Crystal; Space group; System; Theory; Remark; Result
Co2NiAg intermetallic; I4/mmm, tetragonal; -; r²SCAN; -; magnetic moment 1.13 μB per atom
tungsten titanium molybdenum telluride (WTiMo2Te8); P-6m2, hexagonal; P_Te center (site 1 of 4), 1 of 24 replaced; rVV10; -; density of states within about 0.4 eV of the Fermi level 0.370 states/eV per atom
Li2PtAl intermetallic; F-43m, cubic; -; HSE; -; "density of states within about 0.2 eV of the Fermi level 0.297 states/eV per atom; mean Fermi velocity 10.01 10⁵ m/s"
Sr4Cu2Al3 intermetallic; C2/m, monoclinic; (010) face, 4.0 Å thick layer; DFT-LDA; -; density of states within about 0.2 eV of the Fermi level 0.749 states/eV per atom
rubidium lithium fluoride (RbLi2F3); I4/mmm, tetragonal; (100) face, 9.6 Å thick layer; r²SCAN; -; surface energy 0.48 J/m²
tantalum niobium vanadium nitride (Ta2NbVN4); P-6m2, hexagonal; (11-20) face, 5.8 Å thick layer; r²SCAN; -; "mean distance to the nearest neighbour 2.061 Å; distance between the film's outermost nuclei 4.286 Å; shortest distance between two atoms 1.958 Å"
ordered In0.25Al0.75P0.5As0.5; P1, triclinic; P_Al^0 center (site 3 of 3), cell size N_atoms = 32; GGA-PBEsol; -; "mean outward shift of the defect site's first shell of neighbours 0.052 Å; largest shift of a host atom 0.105 Å"
CaY4Pt5 intermetallic; P4/mmm, tetragonal; -; SOGGA; -; density of states within about 0.2 eV of the Fermi level 0.483 states/eV per atom
rhodium germanide (RhGe4); P3_121, trigonal; Pb_Ge center (site 1 of 3), 1 of 24 replaced; HSE; -; substitution energy 0.88 eV
Zr3Nb4N7; Cm; -; r²SCAN; -; density of states within about 0.4 eV of the Fermi level 0.280 states/eV per atom
barium silver gallium germanide (BaAg2GaGe); P4/nmm, tetragonal; (100) face, 6.8 Å thick layer; DFT-LDA; -; surface energy 1.07 J/m²
YAl intermetallic; Pm-3m, cubic; (110) face, 5.0 Å thick layer; GGA-PBEsol; -; work function 3.19 eV
Nb3Te2; I4/mmm; S substituting for Te, 1 in 10; BEEF-vdW; -; density of states within about 0.4 eV of the Fermi level 0.577 states/eV per atom
stannite-type Cu2ZnSnS4; -; Nb_Cu center, 1 of 10 replaced; TM; doubtful: the moment doesn't fit the electron count, so bands are partly filled on this k-mesh; "net spin moment of the cell 0.758 μB; largest spin moment on one atom 0.567 μB"
In3AlN3As; Pm, monoclinic; P_As center, 1 of 4 replaced; GGA-PBEsol; -; substitution energy -0.32 eV
calcium platinum silicide (Ca2Pt6Si3); P31m, trigonal; Si_Pt^0 center (10-fold site), cell size N_atoms = 33; r²SCAN; -; density of states within about 0.4 eV of the Fermi level 0.399 states/eV per atom
Ti12Ir2CuNi intermetallic; Fm-3, cubic; -; r²SCAN; -; "density of states within about 0.4 eV of the Fermi level 1.222 states/eV per atom; energy of mixing from Ti6IrCu and Ti6IrNi in the Pm-3 structure -1.929 meV/atom"
Pt2Au13 intermetallic; P-1, triclinic; Pt_i^0 center, 30-atom supercell, Pt-rich conditions; r²SCAN; -; formation energy 3.65 eV
VSn3Se8; P-3m1; -; HSE06+D3(BJ); -; largest spin moment on one atom 1.853 μB
RhAl8; I4/mmm; (100) surface, 12.6 Å film; HSE; -; computed band gap 0.00 eV
ordered MgSiP1.5As0.5; C2, monoclinic; -; PBEsol+D3(BJ); doubtful: it includes the strain energy of another functional's geometry; formation energy -0.35 eV per atom
Zr4InSiC2; P-6m2, hexagonal; V_Zr^0 center (site 2 of 2), cell size N_atoms = 32; GGA-PBEsol; -; density of states within about 0.4 eV of the Fermi level 0.427 states/eV per atom
Ta2AuAl intermetallic; P4mm, tetragonal; (110) face, 10.1 Å thick layer; r2SCAN+SOC; doubtful: it includes the strain energy of another functional's geometry; surface energy 2.05 J/m²
MoSi3C4; Cm; -; r²SCAN; -; formation energy 0.07 eV per atom
Hf6GaBi2 intermetallic; P-62m, hexagonal; V_Hf^0 center (11-fold site), 27-atom supercell, referenced to the pure elements; r2SCAN+SOC; doubtful: it includes the strain energy of another functional's geometry; formation energy 1.86 eV
Fe3Co3Pt intermetallic; I4mm, tetragonal; -; r²SCAN; -; "density of states within about 0.4 eV of the Fermi level 0.575 states/eV per atom; spin polarisation near the Fermi level -55.28 %; largest spin moment on one atom 3.126 μB"
ordered In0.25Al0.75Sb; P-4m2, tetragonal; -; HSE; -; "computed widest gap near the Fermi level 1.566 eV; computed gap between filled and empty levels 1.566 eV"
uranium tungsten boride (UWB4); Cmmm, orthorhombic; Sr_U center, 1 of 4 replaced; DFT-LDA; doubtful; net spin moment of the cell 1.508 μB
LiMgLa2Au4Zn4; C2/m, monoclinic; -; HSE; -; computed band gap 0.00 eV
Mn4RhCo3 intermetallic; I4/mmm, tetragonal; (100) face, 4.0 Å thick layer; HSE; -; magnetic moment 3.03 μB per atom
cobalt silicide (CoSi4); I4/mmm, tetragonal; Zn_Co center, 1 of 5 replaced; r2SCAN+rVV10; -; substitution energy 3.87 eV
(100) orthorhombic perovskite YGaO3 surface; -; 5.5 Å thick layer; r²SCAN; -; ionization energy 5.99 eV